formula, symmetry, case, method, result
Fe2P2O7, No. 12, "(010) slab, 8.0 Å thick", DFT-r2SCAN, calculated band gap 0.7 eV
Nb5Cu, No. 123, -, DFT-PBEsol, density of states within about 0.2 eV of the Fermi level 0.974 states/eV per atom; shear modulus (Hill average) 41.88 GPa; Young's modulus (Hill average) 116.7 GPa; elastic constant C11 244.4 GPa; elastic constant C12 167.0 GPa; elastic constant C13 136.2 GPa